Computed values

## PtCu (10-11) in R-3m, #166, 9.2 Å thick film
DFT-LDA results
work function Φ: 5.59 eV

## Mn2FeCoNi12 in I4/mmm, #139
PET-OMat-S (machine-learned potential) results
polycrystalline shear modulus in the Voigt-Reuss-Hill approximation: 91.93 GPa
Young's modulus (Voigt–Reuss–Hill average): 234.3 GPa
highest Γ-point phonon frequency of the simulation cell: 284.6 cm⁻¹
ΔH_mix relative to MnCoNi6 (P4/mmm) and MnFeNi6 (P4/mmm): 0.666 meV atom⁻¹

## GaAlN2 in Pmc21, #26, B substituting for Ga (B(Ga)), site fraction 1/8
GGA-PBE results
unit-cell parameter a: 3.135 angstrom
b lattice parameter: 5.416 angstrom
lattice constant c: 5.077 angstrom
average bond length at the dopant site (4 nearest neighbors): 1.668 angstrom
volume change per atom: -3.737 %

## ferroelectric orthorhombic HfO2 (1 0 0), 5.2 Å thick film
SCAN results
ionisation energy: 7.74 eV

## MoNiSi in F-43m, (110) surface, 7.9 Å film
r²SCAN results
remark: doubtful
work function Φ: 4.83 eV

## In2CTe in R3m, Bi substituting for Te, 1 in 7
GGA-PBEsol results
density of states within about 0.4 eV of the Fermi energy: 0.133 states/eV per atom

## Zn2SSe (0 1 0) in Cm, #8, 7.8 Å thick film
DFT-LDA results
conduction band minimum below the vacuum level: 3.45 eV

## MgCd3Se2TeS in Pm, #6
GGA-PBEsol results
calculated band gap: 0.78 eV

## Ga4Se3S in P3m1, #156, Zn substituting for Ga (Zn(Ga)) (site 2 of 4), site fraction 1/16
PBE+D3(BJ) results
remark: doubtful
energy of substitution: 0.57 eV

## ThNi, (100)-oriented film, approximately 14 Å thick
DFT-LDA results
density of states within about 0.2 eV of the Fermi energy: 0.962 states/eV per atom

## fluorite-type CoSi2 (1 1 1), 18.3 Å thick film
GGA-PBEsol results
remark: doubtful: it includes the strain energy of another functional's geometry
E_surf: 1.72 J m-2

## MoSn2 in P6222
GGA-PBE results
calculated band gap: 0.19 eV